Computed values

YTOS [#139] | r2SCAN with spin-orbit coupling | r²SCAN linear spin-splitting constant α_CBM 0.00 eV Å | r2SCAN Rashba fraction of the CBM spin texture 0.00 % | ΔE_valley (VBM, r2SCAN) 0.000 meV
Zn₆Nb₇ [#166] | DFT (r2SCAN) | K0 164 GPa